{"formula": "free-standing (112)-oriented anatase TiO2 film (I41/amd, 6 cation layers thick)", "case": "each surface carrying 1 added HCl per 29 Å²", "xc": "HSE06 on r2SCAN+rVV10 geometries", "remark": "not checked against measurements; these methods wrongly put other TiO2 phases below rutile", "E − E(bulk P42/mnm rutile + free HCl) at 0 K [meV per cation]": 5.6, "energy of the parent bulk crystal relative to bulk rutile (P42/mnm) [meV per cation]": -91.7}